Crystal  Space group  Method  Remark  LO phonon at Γ [cm⁻¹]  measured
CdO  Fm-3m  vdW-DF3-opt2  the same as its TO mode, since it is a metal in this method  253  zone-centre LO phonon 527 cm⁻¹ (cubic)
cubic silver(I) molybdate  -  HSE06+D3  D3 may have made this false; the highest of several  910  -
scheelite-type strontium tungsten oxide  -  BLYP  the highest of several in any direction  855  -
2H-WSe2  P63/mmc  DFT (PBEsol)  the highest of several in any direction  306  -
ZrSnS3  No. 62  PBE0  the highest of several in any direction  344  -
perovskite KMgF3  Pm-3m  DFT (PBEsol)  the highest of several  552  -
K4Nb6O17 (tetrapotassium hexaniobate)  No. 33  DFT (PBE)  the highest of several in any direction  900  -
T′-neodymium copper oxide  No. 139  r²SCAN+D4  the highest of several in any direction; with HSE06's ε∞  627  -